Computed values

crystal  symmetry  theory  G_Hill [GPa]  Hill-averaged Young's modulus [GPa]  elastic constant C11 [GPa]  elastic constant C12 [GPa]  elastic constant C13 [GPa]  elastic constant C33 [GPa]
lithium gold carbide (LiAuC2)  #187  PET-OMAD-S (machine-learned potential)  25.30  65.93  33.26  21.15  4.16  640.2